Calculated properties

Within r2SCAN, TiTa2W3 (Cmm2) (remark: doubtful) is found to have a λep of 1.186 and an average distance an electron travels between collisions at 300 K of 4.044 nm.
Nb2MoIr (Fm-3m) was studied in r2SCAN, where its λep equals 1.551 and its average distance an electron travels between collisions at 300 K equals 2.153 nm.